{"compound": "SnZnGe2O6", "space_group": "R3", "system": "R3 ordered phase, 29% dissimilar pairs", "method": "SevenNet-l3i5 (machine-learned potential)", "ΔE_f [eV per atom]": -1.3}
{"compound": "CdHg3Te4", "space_group": "I-42m", "system": "under biaxial strain of +1% in the (100) plane", "method": "DFT-r2SCAN", "strain energy E_s [meV atom⁻¹]": 0.736, "average of the two in-plane principal stresses (tension taken as positive) [GPa]": 0.346}
{"compound": "VRu4Ge3", "space_group": "I4/mmm", "method": "SCAN", "magnetic moment [μ_B/atom]": 0.1}
{"compound": "Pd2CuSn", "space_group": "P4/mmm", "system": "under 6 GPa pressure", "method": "DFT-PBEsol", "lowest zone-center optical phonon frequency (negative if imaginary) [cm^-1]": 112.0}